CdMg2SSe2 (Imm2) | HSE06 hybrid DFT | highest phonon frequency at q = 0 for the cell used in the calculation: 338.1 cm-1
nickel gallium sulfide (NiGa2S4) (C2/m), [010] axis strained uniaxially by -3% | r²SCAN+rVV10 | highest phonon frequency at q = 0 for the cell used in the calculation: 457.4 cm-1 | largest single-site spin moment (m_max): 1.399 Bohr magnetons | strain energy Es: 7.065 meV per atom | σ_uniaxial (tensile > 0): -3.954 GPa
Li2TaNbSe6 (R3) | HSE06 hybrid DFT | highest phonon frequency at q = 0 for the cell used in the calculation: 311.6 cm-1 | E_mix (ref. LiTaSe3 and LiNbSe3, both R3c): 0.044 meV per atom
Fr2CuAgSO3 (Cm) | r2SCAN meta-GGA | highest phonon frequency at q = 0 for the cell used in the calculation: 609.9 cm-1